Simulation summary

1. amorphous oxide of In and Zn in the atomic ratio 1:3, In atom (neighbours O at 2.12, 2.12, 2.15 and 2.36 Å; nearest metal Zn at 2.91 Å; 1.93 Å from the defect) with the most spin in its sphere at an O vacancy (charge +1; the missing O was bonded to 1 In and 3 Zn; nearest metals In at 1.9 Å, Zn at 2.0 Å, Zn at 2.1 Å, Zn at 2.3 Å and Zn at 3.4 Å): HSE06 on r²SCAN geometries (remark: a learned potential made the glass; it may ionize in a larger cell; this form is never the stable one in HSE06) net s spin on the atom (in its PAW sphere) 0.122 electrons, net p spin on the atom (in its PAW sphere) 0.074 electrons, net d spin on the atom (in its PAW sphere) 0.005 electrons